r2SCAN molecular dynamics predicts that the recoil ejection of Cl from the surface of clean Ru(0001) + 15.9 Cl/nm² (kick along the outward normal to the Cl atom, which has 1 Cl-Ru bond to the surface and is outermost, 0.76 nm² cell at 0 K, one trajectory after a recoil of 3.496 eV) has a peak retarding force on the recoiling chlorine atom of 1.96 eV/Å, an outward z-displacement of Cl at max. force of 0.84 Å, a polar ejection angle θ as the Cl clears the surface of 52 °, an E∥ of Cl as it clears the surface of 0.31 eV, a kinetic energy of the substrate when Cl clears the surface of 0.32 eV and a greatest atomic displacement in the substrate at the instant the recoiling Cl escapes of 1.07 Å.